Computed values

triclinic Ga₄Ag₄TeSSe₆ [P1] was studied in DFT-HSE06, where its average DOS within approximately ±0.4 eV of the Fermi level equals 0.096 states/eV per atom.
Within PBEsol+D3(BJ), a sheet of Ga2TeSe [C2/m] (1 layer) is found to have an electron band mass of 0.18 m0.
A Rh-on-Co substitution (Rh_Co) in tetragonal CuCo₂Si₂ [P4/mbm] (site fraction 1/12) was studied in DFT-r2SCAN, where its unit-cell edge length a equals 6.582 Å, its lattice parameter c equals 2.586 Å, its average distance from the dopant site to its 13 nearest neighbors equals 2.593 Å and its volume change per atom equals 1.679 %.
Within DFT (LDA), monoclinic Zn₂Cd₃MgTe₄S₂ [Cm] is found to have a calculated electronic band gap of 0.7 eV.
Within PET-OMat-S (machine-learned potential), hexagonal In₂CoHf₆ [P6̄2m] is found to have a ΔE_f of -0.2 eV atom⁻¹.
A neutral Co-on-Fe antisite (next to 2 Co and 6 Fe) in Fe8Co [I4/mmm] (27-atom cell) was studied in DFT-r2SCAN, where its average DOS within approximately ±0.4 eV of the Fermi level equals 0.579 states/eV per atom, its spin polarization near the Fermi level equals -53.67 %, its net magnetic moment of the simulation cell (spin only) equals 67.76 Bohr magnetons and its largest atomic spin magnetic moment equals 2.860 Bohr magnetons.
Within DFT-HSE06, rhombohedral Zn₃Rh₄Mg [R3̄m] is found to have an average DOS within approximately ±0.2 eV of the Fermi level of 0.359 states/eV per atom.
A 2D sheet of rhombohedral PdMnTe₂ [R3m] (N = 3 layers) was studied in DFT (LDA), where its magnetization M equals 0.9 Bohr magnetons per atom.
A neutral Te-on-Se antisite (Te_Se) (site 2 of 2) in trigonal Pt₃TeSSe₄ [P3] (27-atom host supercell, chemical potentials taken from the elemental phases) was studied in rev-vdW-DF2, where its formation energy E_f equals 0.1 eV.
a (100)-oriented orthorhombic VRb₂Cl₃F surface [Immm] (6.3 Å thick layer) was studied in PBEsol+DMFT (remark: not the ground state), where its highest long-lived on-site d-electron moment in the paramagnetic (PM) phase equals 2.967 Bohr magnetons and its max. d-shell μ_inst equals 3.017 Bohr magnetons.
A Zr-on-Bi substitution (Zr_Bi) in monoclinic BiYO₃ [C2/c] (site fraction 1/8) was studied in DFT-r2SCAN, where its unit-cell edge length a equals 10.29 Å, its lattice parameter b equals 6.084 Å, its lattice parameter c equals 10.51 Å, its average distance from the dopant site to its 3 nearest neighbors equals 2.046 Å and its volume change per atom equals -4.757 %.
a (311)-oriented cubic Ir₃Cr surface [Pm3̄m] (3.4 Å thick layer) was studied in PBEsol+DMFT, where its highest long-lived on-site d-electron moment in the paramagnetic (PM) phase equals 3.534 Bohr magnetons and its max. d-shell μ_inst equals 3.775 Bohr magnetons.
Within HSEsol, a (010)-oriented monoclinic BiRhSr surface [P2₁/m] (4.5 Å thick layer) (remark: doubtful: it includes the strain energy of another functional's geometry) is found to have a specific surface energy of 0.9 J m-2.
In2Si2O7 [C2/m] was studied in DFT-PBEsol, where its calculated widest band gap in the vicinity of the Fermi level equals 2.871 eV and its calculated energy gap between occupied and unoccupied states equals 2.871 eV.
Na substituting for Hf in Hf4ZrN4 [I4/m] (1 in 16) was studied in DFT-PBEsol, where its average DOS within approximately ±0.4 eV of the Fermi level equals 0.360 states/eV per atom.
ScTiCu4InGa [P4/mmm] was studied in DFT-r2SCAN (remark: doubtful: it includes the strain energy of another functional's geometry), where its mixing energy relative to ScTiCu₄In₂ and ScTiCu₄Ga₂ in the P4/mmm structure equals 28.66 meV per atom.